{"formula": "GeS2(001) (P2_1/c) covered by PtTe2(0001) (P-3m1)", "xc": "r2SCAN+rVV10", "shortest distance across [Å]": 3.45, "interface dipole [eV]": -0.0194}
{"formula": "CdP2(010) (Pna2_1) covered by Mo5Si3(101) (I4/mcm)", "xc": "r2SCAN+rVV10", "shortest distance across [Å]": 2.32, "interface dipole [eV]": 0.792}
{"formula": "SrAs(10-10) (P-62m) covered by PdTe2(0001) (P-3m1)", "xc": "r2SCAN+rVV10", "shortest distance across [Å]": 2.78, "interface dipole [eV]": 2.09}
{"formula": "MoS2(0001) (P6_3/mmc) covered by BeO(0001)A (P6_3mc)", "xc": "r2SCAN+rVV10", "shortest distance across [Å]": 2.97, "interface dipole [eV]": 0.0731}
{"formula": "InSe(0001) (P6_3/mmc) covered by WC(10-10) (P-6m2)", "xc": "r2SCAN+rVV10", "shortest distance across [Å]": 3.24, "interface dipole [eV]": 0.172}
{"formula": "P63/mmc Co(0001) on R-3m Bi2Te3(0001)", "xc": "r2SCAN+rVV10", "shortest distance across [Å]": 2.65, "interface dipole [eV]": 0.632}
{"formula": "RbLaO2(10-14) (R-3m) covered by Rh(100) (Fm-3m)", "xc": "r2SCAN+rVV10", "shortest distance across [Å]": 2.07, "interface dipole [eV]": 3.15}